Calculated properties

An O atom (bonded to 3 In and 1 Zn; 2.59 Å from the defect) at interstitial H (charge +1; as a hydroxyl; nearest metals Zn at 2.4 Å, Zn at 2.4 Å, In at 2.6 Å, Ga at 2.7 Å and In at 2.9 Å) in a-InGaZnO (In:Ga:Zn = 5:1:6) was studied in HSE06 on r²SCAN geometries (remark: such values missed their lab check; a learned potential made the glass), where its quadrupole coupling C_Q of ¹⁷O equals 2.17 MHz.